crystal	space group	case	method	remark	γ_surf [J m-2]
(110)-oriented Sc₂RuNi surface	No. 123	6.7 Å slab	HSE06	doubtful: it includes the strain energy of another functional's geometry	1.99